Computed values

## YMnPdSi2, slab cut parallel to the (100) plane, about 8 Å thick, with copper in place of the outermost manganese
HSE results
total magnetic moment per atom: 0.37 μB/atom

## Ir3Sn7 [Im-3m, No. 229], substitutional Fe on the Ir site, on 1 of 12 sublattice sites
GGA-PBEsol results
substitution energy E_sub: 0.70 eV

## Y5Pd2Ag [Fmmm, No. 69], neutral vacancy on the Y sublattice (3-fold site), 32-atom simulation cell
r2SCAN+SOC results
average DOS within approximately ±0.4 eV of the Fermi level: 1.018 states/eV per atom

## Ba2AgCu3As4 [P-4m2, No. 115]
r²SCAN results
average DOS within approximately ±0.4 eV of the Fermi level: 0.367 states/eV per atom